Calculated properties

Zn12ScZrTi4O7N11 (space group Pc), (010) surface by RPBE (remark: on (010), C next to Zr, H to O) → RPBE dissociative adsorption energy of CH$_4$ (adjacent fragments) 0.10 eV
HfNiSi (space group Pnma), (101) surface by RPBE (remark: on (101), C next to Hf, H to Hf and Ni) → RPBE dissociative adsorption energy of CH$_4$ (adjacent fragments) -0.40 eV